Calculated properties

r²SCAN0 run on hexagonal Fe2Ta (P6_3/mmc, hexagonal) finished: spin moment of Ta = 0.62 μB, spin moment of Fe = 3.20 μB
PBE run on monoclinic TaCl3 (C2/m, monoclinic) finished: spin moment of Ta = 0.00 μB
BLYP run on C15 V2Ta (Fd-3m, cubic) finished: spin moment of Ta = 0.00 μB, spin moment of V = 0.00 μB